G0W0@ωB97X-D3(BJ)//ωB97X-D3(BJ) run on gaseous Sc(iPr)Cl2, name: dichloro(isopropyl)scandium (remark: not checked against measurements) finished: binding energy of occupied level 13 (counted from the highest, with levels of like energy grouped) = 23.1 eV, binding energy of occupied level 14 (counted from the highest, with levels of like energy grouped) = 23.8 eV, binding energy of occupied level 15 (counted from the highest, with levels of like energy grouped) = 25.2 eV, binding energy of occupied level 16 (counted from the highest, with levels of like energy grouped) = 39.4 eV
G0W0@ωB97X-D3(BJ)//ωB97X-D3(BJ) run on gaseous GeMe3(NSi2H6), name: (disilylamino)trimethylgermane finished: binding energy of occupied level 13 (counted from the highest, with levels of like energy grouped) = 17.6 eV, binding energy of occupied level 14 (counted from the highest, with levels of like energy grouped) = 18.2 eV
G0W0@ωB97X-D3(BJ)//ωB97X-D3(BJ) run on gaseous VEtCl3, name: trichloro(ethyl)vanadium (remark: not checked against measurements) finished: binding energy of occupied level 13 (counted from the highest, with levels of like energy grouped) = 13.7 eV, binding energy of occupied level 14 (counted from the highest, with levels of like energy grouped) = 14.0 eV, binding energy of occupied level 15 (counted from the highest, with levels of like energy grouped) = 14.1 eV, binding energy of occupied level 16 (counted from the highest, with levels of like energy grouped) = 15.3 eV, binding energy of occupied level 17 (counted from the highest, with levels of like energy grouped) = 16.2 eV, binding energy of occupied level 18 (counted from the highest, with levels of like energy grouped) = 20.8 eV
G0W0@ωB97X-D3(BJ)//ωB97X-D3(BJ) run on gaseous WOCl4(OMe2), name: tetrachloro(dimethyl ether)oxotungsten (remark: not checked against measurements) finished: binding energy of occupied level 13 (counted from the highest, with levels of like energy grouped) = 14.8 eV, binding energy of occupied level 14 (counted from the highest, with levels of like energy grouped) = 15.1 eV, binding energy of occupied level 15 (counted from the highest, with levels of like energy grouped) = 15.1 eV, binding energy of occupied level 16 (counted from the highest, with levels of like energy grouped) = 17.3 eV, binding energy of occupied level 17 (counted from the highest, with levels of like energy grouped) = 17.4 eV, binding energy of occupied level 18 (counted from the highest, with levels of like energy grouped) = 17.8 eV
G0W0@ωB97X-D3(BJ)//ωB97X-D3(BJ) run on gaseous W(CO)3(N2), name: tricarbonyl(dinitrogen)tungsten (remark: not checked against measurements) finished: binding energy of occupied level 13 (counted from the highest, with levels of like energy grouped) = 35.1 eV
G0W0@ωB97X-D3(BJ)//ωB97X-D3(BJ) run on gaseous Zr(SiCl3)Cl3, name: trichloro(trichlorosilyl)zirconium (remark: not checked against measurements) finished: binding energy of occupied level 13 (counted from the highest, with levels of like energy grouped) = 25.3 eV, binding energy of occupied level 14 (counted from the highest, with levels of like energy grouped) = 26.3 eV, binding energy of occupied level 15 (counted from the highest, with levels of like energy grouped) = 38.9 eV
G0W0@ωB97X-D3(BJ)//ωB97X-D3(BJ) run on gaseous EtCpH, name: 1-ethylcyclopentadiene finished: binding energy of occupied level 13 (counted from the highest, with levels of like energy grouped) = 17.3 eV, binding energy of occupied level 14 (counted from the highest, with levels of like energy grouped) = 18.1 eV
G0W0@ωB97X-D3(BJ)//ωB97X-D3(BJ) run on gaseous PtBr3, name: platinum tribromide (remark: not checked against measurements) finished: binding energy of occupied level 13 (counted from the highest, with levels of like energy grouped) = 12.1 eV, binding energy of occupied level 14 (counted from the highest, with levels of like energy grouped) = 12.6 eV, binding energy of occupied level 15 (counted from the highest, with levels of like energy grouped) = 13.6 eV, binding energy of occupied level 16 (counted from the highest, with levels of like energy grouped) = 13.6 eV, binding energy of occupied level 17 (counted from the highest, with levels of like energy grouped) = 14.0 eV, binding energy of occupied level 18 (counted from the highest, with levels of like energy grouped) = 14.7 eV